{"compound": "Ti2Pt2Ni2InAl", "space_group": "P-4m2", "system": "at 9 GPa", "method": "optB88-vdW", "volume [Å³ per atom]": 14}
{"compound": "ZrFe4Au", "space_group": "F-43m", "system": "-1.5% biaxial strain in the (001) plane", "method": "GGA-PBEsol", "volume [Å³ per atom]": 13}